Computed values

[r²SCAN+U+rVV10] Cl₁₂Cs₅V₂ [P-1]: ΔHf = -1.83 eV/atom
[r²SCAN] YPd8Al4 [I4/mmm]: ΔHf = -0.84 eV/atom
[r²SCAN] CuO₄Re [I4₁cd]: ΔHf = -1.43 eV/atom
[r²SCAN+rVV10] Br₆Na₂Pd [P2₁/c]: ΔHf = -0.97 eV/atom
[r²SCAN+rVV10] Cl₆CsRb₂Tl [R-3]: ΔHf = -1.78 eV/atom
[r²SCAN] Ag₂BaS₂ [I4/mmm]: ΔHf = -1.03 eV/atom
[r²SCAN] Al₃FeSc₂ [R-3m]: ΔHf = -0.46 eV/atom
[r²SCAN] Na6ZnGe2 [C2/m]: ΔHf = -0.15 eV/atom